{"compound": "SnGeO3", "space_group": "R-3, rhombohedral", "method": "hybrid DFT (HSE06)", "calculated energy gap [eV]": 2.7}